Calculated properties

[RPBE//rev-vdW-DF2] Rh(CO) on MnP-type RhSi(011) (axes b < a < c), Si termination, precovered with 15.2 Si per nm², 1.58 nm² cell (remark: the same calculation in rev-vdW-DF2 missed its lab check on clean surfaces): formation energy referenced to solid Rh and gas-phase CH4, H2O and H2 = 0.53 eV, ΔΔE_ads vs. clean surface (positive = weaker binding) = -0.99 eV
[r2SCAN+rVV10] Si(111):H with one H on every top-layer Si atom, plus 6.9 adsorbed H per nm², 1.15 nm² cell (remark: a rebuilt layer, which a real surface needn't reach; this method missed its lab check on level shifts): energy of the highest occupied electronic state in the slab's upper half, with the vacuum level at zero = -5.05 eV, conduction band minimum of the slab's upper half relative to vacuum = -3.66 eV
[HSE06 + one-dimensional multiphonon theory] θ-Al2O3, magnesium-for-aluminum substitution, on the Al site with 6 O neighbours at a mean 1.93 Å, net spin 2 μB at charge +1 and 1 μB at charge 0 (remark: the carrier changes its orbital on the way; from an extrapolated curve; such values missed their lab check badly, and real capture can be far faster): hole capture cross section by direct multiphonon emission at 300 K for the defect in charge state 0 = 1.7e-16 cm², hole capture cross section by direct multiphonon emission at 150 K for the defect in charge state 0 = 6.4e-17 cm², hole capture cross section by direct multiphonon emission at 450 K for the defect in charge state 0 = 4.3e-16 cm², C_p (300 K, direct multiphonon capture, defect charge q = 0 before capture) = 7.7e-10 cm³/s, activation energy of the hole capture cross section near 300 K for charge state 0 = 0.06 eV
[ωB97M-V//ωB97X-D3(BJ)] gas-phase dissociation ScCp2H → ScCpH + Cp (remark: not checked against measurements): BDE at 0 K = 4.35 eV
[rev-vdW-DF2//r2SCAN+rVV10] α-cristobalite SiO2(101) with 4.9 single silanols per nm², etch step (*O)2SiCl2 + Cl2(g) → (*O)SiCl3 + *OCl (Cl2 breaking the Si-O back bond; once the site has reacted with 1 HCl), 1.63 nm² cell (remark: not checked against measurements): binding energy of the reactant to the surface (negative if bound) = -0.36 eV, product energy relative to the separated reactants = 1.18 eV
[LAK on r2SCAN geometries] InGaZnO4 (R3m) doped with zirconium to 4.9×10²⁰ atoms/cm³ (4% of the zinc sites), crystal with Ga and Zn in separate layers, periodic array of neutral dopants, at the undoped r2SCAN lattice, no spin-orbit coupling (remark: the same calculation in HSE06 missed its lab check): calculated band-gap change ΔE_g for jellium electron doping of the pure host to the same carrier concentration = 0.012 eV, increase in the optical gap ΔE_g,opt (undoped host, equal electron density in jellium) = 1.133 eV, conductivity effective mass of the undoped host with an equal electron concentration in jellium = 0.415 m_e, bare plasma energy of the jellium-doped host at the same electron density = 1.81 eV
[PBEsol on r2SCAN geometries] clean (0001) surface of ruthenium, one impact of a neutral 25 eV Ar atom, incident along the normal, on a line that passes 0.77 Å from Ru at the top and 1.30 Å from Ru 2.0 Å below the top, slab at 0 K, at the moment of the greatest force on the projectile (remark: not checked against measurements; one trajectory, not a mean): potential energy relative to the slab at rest and the projectile at infinity = 14.80 eV
[HSE06 + transition-state theory with a kT/h prefactor] •N≡Ga3 center near the interface of Al2SiO5 on GaN(0001), 1.1 Å into the GaN from interface 2, the N face, (000-1), of GaN against Al2SiO5, total charge +1, reaction: among the atoms of N-H + H on an anion, a step that breaks N-H and O-H and forms N-H and O-H (remark: one path at one site in one model; a more direct path may be much lower; more than one step, with one saddle converged; not checked against measurements): log10 of the reverse-reaction rate per second with zero-point vibrational energy correction, 125 °C = -8.2, log10 of the reverse-reaction rate per second with zero-point vibrational energy correction, 400 °C = 0.6
[DD-PBE0 + transition-state theory with r2SCAN prefactors] low-density a-InGaZnO4 (4.75 g/cm³) with interstitial Cl, mean over sites (remark: a learned potential made the glass; not checked against measurements; a lower hop is often missed; one hop doesn't show how mobile it is): log10 of the lowest-barrier hop rate per second, charge -1, Cl moving to another site, at 100 °C = 0.7, log10 of the lowest-barrier hop rate per second, charge -1, Cl moving to another site, at 250 °C = 4.0, log10 of the lowest-barrier hop rate per second, charge -1, Cl moving to another site, at 400 °C = 5.8
[LAK + defect scattering theory] Si2Zr (No. 63), one extra Cl atom, having taken the site of one Si, which it pushed off (remark: not checked against measurements; a host atom left its site as it relaxed; another form has nearly the same energy): direction-averaged residual resistivity per atomic percent in the dilute limit = 70.7 μΩ cm per at.%
[rev-vdW-DF2] the reaction C2H5* → CH3* + CH2* on Al-terminated NiAl(100) (remark: not checked against measurements): energy of reaction with all species adsorbed separately = -0.59 eV
[r2SCAN+rVV10//rev-vdW-DF2] reaction NiCp2(g) + 5 AlH3(N(CH3)3)(g) → NiAl3(s) + 2 AlCp(g) + 5 N(CH3)3(g) + 15/2 H2(g) (remark: this method missed its lab check, putting depositions too far uphill): reaction energy from total electronic energies = -0.04 eV, reaction free energy at 200 °C with each gas at 1 bar = -5.28 eV, reaction free energy at 300 °C with each gas at 1 bar = -6.29 eV, reaction free energy at 400 °C with each gas at 1 bar = -7.31 eV
[r2SCAN+rVV10] layered hexagonal (held flat) GaN with Mg on 16.7% of the cation sites and Si on 16.7% of the cation sites, clamped to the wurtzite phase's (0001) plane at +2% biaxial strain, one quasi-random Ga32Mg8Si8N48 cell: CN_eff(Ga) = 3.4, mean bond length of gallium atoms = 1.896 Å, CN_eff(Mg) = 4.0, mean bond length of magnesium atoms = 2.028 Å, CN_eff(Si) = 3.6, mean bond length of silicon atoms = 1.759 Å
[DFT (r2SCAN)] interstitial H in amorphous In-Ga-Mg oxide (In:Ga:Mg = 1:1:1), mean over samples, Fermi level at the conduction band minimum, against ½H2 (remark: a learned potential made the glass; not checked against measurements): formation energy of the most favorable site in the +1 charge state = -0.88 eV, formation energy at the most stable site in charge state -1 (hydride only at charge -1) = 0.56 eV
[ωB97M-V/C-PCM//B3LYP-D4] the aqueous cleavage of the Si-N bond of Si(OH)-NH at a corner of the cage Si4(NH)6, whose other corners bear H (a cluster model of silicon nitride) by F⁻, 3 further explicit waters, etchant at 1 mol/L, associative path (remark: this method missed its lab check): Gibbs energy of the addition intermediate at 25 °C measured from the isolated reactants = 35.1 kJ/mol, ΔG(separated reactants → TS2) for Si–N bond cleavage with 2 transfers of H at 25 °C = 56.1 kJ/mol
[DFT (r2SCAN)] a-GaZnO (Ga:Zn = 5:1), Ga atom (bonded to 4 O; 3.95 Å from the defect) at an O vacancy (charge 0; the missing O was bonded to 3 Ga; nearest metals Ga at 1.5 Å, Ga at 1.5 Å, Ga at 2.0 Å, Ga at 3.2 Å and Zn at 3.3 Å) (remark: not checked against measurements; a learned potential made the glass; with the core hole its sign may differ): initial-state Ga 1s core-level shift (CLS) from the mean Ga binding energy in the defect-free film = -0.09 eV, initial-state ΔBE(Ga 1s) vs. the same atom without the defect = 0.06 eV
[PBEsol on r2SCAN geometries] MoP (No. 187), silver-for-molybdenum substitution, rich limits set by the pure elements or spontaneous vacancies, ignoring other compounds (remark: not checked against measurements): defect formation energy of dissolved Ag, Mo-rich chemical potentials, bulk Ag reference = 3.31 eV, defect formation energy of dissolved Ag, P-rich chemical potentials, bulk Ag reference = 1.79 eV
[hybrid DFT (HSE06)] monoclinic HfO2, defect pair of a tantalum-for-hafnium substitution and a carbon-for-oxygen substitution, charge 0, spin 1/2, on the O site with 4 Hf at a mean 2.20 Å, about C1 symmetry, nucleus: C with 1 Ta at 2.03 Å and 3 Hf at 2.25 to 2.34 Å, part of the defect and with the most spin (remark: this charge is never the stable one): A(¹³C) principal value (smallest in magnitude) = -26.9 MHz, intermediate-magnitude principal value of the ¹³C hyperfine tensor = -29.9 MHz, ¹³C hyperfine principal value A_zz (largest in magnitude) = 144 MHz, part of the ¹³C hyperfine constant a_iso due to core-electron spin polarization = -67.9 MHz
[DFT (r2SCAN)] ZrSiO4 (I41/amd), La on Zr's site next to a vacancy of O, in its lowest form at each charge (remark: not checked against measurements): (1+/1-) thermodynamic transition level above the valence band edge = 2.82 eV, rate of change with pressure of E_T − E_V for the (+1/-1) level = -4 meV/GPa, d[E_C − ε(+1/-1)]/dP = 32 meV/GPa
[DFT (r2SCAN)] amorphous In-Ga-Zn oxide (In:Ga:Zn = 2:1:1), O atom (bonded to 1 In, 1 Ga and 1 Zn; 3.23 Å from the defect) at an O vacancy holding one H (charge -1; as H on metal; the missing O was bonded to 3 In and 1 Zn; nearest metals Zn at 1.7 Å, In at 1.9 Å, In at 2.0 Å, In at 2.4 Å and Ga at 3.7 Å) (remark: not checked against measurements; a learned potential made the glass; it may ionize in a larger cell; metals trap two of the electrons, and in HSE06 such forms are almost never as stable as charge +1; without the cell's charged background, about 0.2 eV higher per unit of positive charge; with the core hole its sign may differ): initial-state O 1s core-level shift (CLS) from the mean O binding energy in the defect-free film = -0.35 eV, initial-state ΔBE(O 1s) vs. the same atom without the defect = 0.02 eV
[r2SCAN + transition-state theory with a kT/h prefactor] threefold-coordinated Si atom (O_3≡Si•) near the interface of SiO2 on Si(001) (model 4), 3.8 Å into the amorphous SiO2 from interface 1, total charge +1, reaction: Si-H + H on an anion → bare Si + H2 (remark: one path at one site in one model; the bonds that change differ from those named; the reactants have a lower arrangement; the same calculation in HSE06 missed its lab check): common logarithm of the forward rate coefficient in s⁻¹, with zero-point correction, at 125 °C = 8.9, common logarithm of the forward rate coefficient in s⁻¹, with zero-point correction, at 400 °C = 10.8
[DFT (r2SCAN)] Al2Cu (No. 140), lanthanum-for-aluminum substitution (remark: not checked against measurements): dissolution energy of La with elemental bulk La and Al as reference states = 0.15 eV
[r2SCAN+rVV10] TiSi2O6 in non-crystalline form, one H2O molecule, at one cell's bottleneck, in a ring of 4 Ti, 5 Si and 9 O atoms, centred 1.92 Å from the nearest atom of the undisturbed glass, closest contact H to O 2.21 Å (remark: not checked against measurements; a learned potential made the glass; a lower path may be missing): permeation energy barrier ΔE_perm (top of the easiest pathway through the glass, with the free gas as zero) = -0.10 eV, activation energy for diffusion, from the most stable site to the top of the easiest path through the glass = 1.34 eV, zero-point energy (ZPE) correction to the energy barrier for permeation = 0.11 eV
[LAK on r2SCAN+rVV10 geometries] As-substituted γ-InSe (R3m, 2% As on the Se site, 3.4×10²⁰ cm⁻³), bulk layered crystal, periodic array of neutral dopants, site beside 3 In (in its layer's lower half, along z), at the undoped r2SCAN+rVV10 lattice, site symmetry 3m, no spin-orbit coupling (remark: not checked against measurements; another form is close in energy, and other methods may prefer it): number of valence-band holes per acceptor = 1